First-principles data

| Formula | Space group | System | Method | Result |
|---|---|---|---|---|
| Sn3ZnO4 | Amm2 | -3% biaxial strain in the (001) plane, other dimensions held | MACE-MPA-0+D3(BJ) (machine-learned potential) | energy relative to the unstrained cell 16.03 meV/atom; mean in-plane stress, positive in tension -5.041 GPa |
| coloradoite (mercury telluride) | - | +2% uniaxial strain along [111] | DFT (r2SCAN) | energy relative to the unstrained cell 2.274 meV/atom; uniaxial stress, positive in tension 1.047 GPa |